First-principles data

Ga2S2ClI [Pmm2] was studied in SCAN+rVV10, where its calculated energy band gap equals 0.85 eV.

Within MACE-MPA-0 (machine-learned potential), WOs2Ga [P4/mmm] is found to have a lowest optical-branch frequency at the BZ center (negative for an imaginary mode) of 86.76 cm-1.